Calculated properties

With r²SCAN molecular dynamics, we obtain for the recoil ejection of H from the surface of silicon (100) (clean p(2×2) asymmetric-dimer starting surface, HCl uptake 6.8 nm⁻²) (momentum imparted along the outward normal to H lying 1.87 Å below the uppermost atom and held to the surface by 1 H-Si bond, 1.18 nm² surface cell at 0 K) (remark: this method missed its lab check on differences between elements' cohesive energies) an energy threshold for recoil-induced ejection (E_thr) of 3.79 eV and a threshold recoil energy as a multiple of the removal energy without relaxation of 1.10.
Calculations on the recoil ejection of O from the surface of O/Al(110) at a coverage of 4.4 atoms/nm² (0.90 nm² slab at 0 K, outermost O launched along the outward normal, 2 bonds to substrate Al) with r²SCAN molecular dynamics (remark: this method missed its lab check on differences between elements' cohesive energies) yield an energy threshold for recoil-induced ejection (E_thr) of 10.4 eV and a threshold recoil energy as a multiple of the removal energy without relaxation of 1.22.